amorphous InGaZnO4 with a low mass density of 5.53 g cm⁻³, O atom (bonded to 2 In and 1 Ga; 2.50 Å from the defect) at interstitial H (charge +1; as a hydroxyl; nearest metals In at 2.6 Å, Zn at 2.7 Å, In at 2.8 Å, Ga at 3.0 Å and In at 3.1 Å)
functional: HSE06 on r²SCAN geometries
remark: such values missed their lab check; a learned potential made the glass
quadrupole coupling C_Q of ¹⁷O: 5.54 MHz